DFT results

defect complex of an oxygen vacancy and an added sulfur atom near the a-SiO2/a-InGaZnO4 heterointerface (model 2) (distance from interface 2 into the amorphous InGaZnO4: 0.5 Å) was studied in DFT-HSE06 (remark: one site in one model; this method missed its lab check), where its Fermi contact coupling of 33S at the atom carrying the most spin, charge state +1 equals 41.9 MHz. Within DFT-HSE06, V_O–S complex near the a-Al2O3/a-InGaZnO4 interface (distance from interface 2 into the amorphous Al2O3: 0.4 Å) (remark: one site in one model; the defect moves or rebonds away from this site; this method missed its lab check) is found to have a Fermi contact coupling of 33S at the atom carrying the most spin, charge state +3 of 19.2 MHz. Within DFT-HSE06, V_O–S complex near the a-HfO2/a-In3GaZn2O8 interface (distance from interface 1 into the amorphous In3GaZn2O8: 0.5 Å) (remark: one site in one model; this method missed its lab check) is found to have a Fermi contact coupling of 33S at the atom carrying the most spin, charge state +1 of 56.6 MHz.